Computed values

According to HSE06 on r2SCAN+rVV10 geometries, HfO₂:N,H in the polar Pca21 orthorhombic phase, 3.12% N and 3.12% H anion-site substitution (unstressed, Hf₃₂O₆₀N₂H₂ simulation cell, polarization switching of 32 f.u. along the lowest unconstrained path identified) has a calculated band gap (at the transition state) of 5.32 eV.
At the r2SCAN+rVV10 level, zinc-blende-type GaN alloyed with Li and Si at cation fractions of 8.33% and 16.7%, respectively (cell and ions relaxed to zero stress, single Ga₃₆Si₈Li₄N₄₈ SQS cell) (remark: the same calculation in HSE06 missed its lab check) shows a calculated band gap (counting any defect levels) of 0.99 eV.
At the HSE06 on r2SCAN+rVV10 geometries level, the MgBr₂ (top)/HfSe₂ (bottom) bilayer with antiparallel alignment and AbC AcB stacking (stacking notation starts at the bottom, capitals mark anions, common in-plane lattice imposed on the layers) (remark: not checked against measurements) shows a calculated band gap of 1.38 eV.
According to HSE06 on r2SCAN+rVV10 geometries, beryllium- and tin-codoped wurtzite AlN, with 4.17% and 4.17% of cation sites occupied, respectively (zero stress, one Al₄₄Be₂Sn₂N₄₈ SQS supercell, coherent switching path through the planar layered-hexagonal structure) has a calculated band gap (at the transition state) of 4.08 eV.